Compound & Symmetry & Functional & Result \\
\hline
KAg3Au2 & P6/mmm, No. 191 & DFT-r2SCAN & calculated density 9.65 g/cc; energy above the convex hull of competing phases 34 meV/atom; cohesive energy per atom 2.86 eV atom⁻¹; density of states at the Fermi level 0.23 per eV per atom \\
ErCo2B2 & I4/mmm, No. 139 & DFT-r2SCAN & calculated density 8.95 g/cc; energy above the convex hull of competing phases -37 meV/atom; density of states at the Fermi level 0.30 per eV per atom \\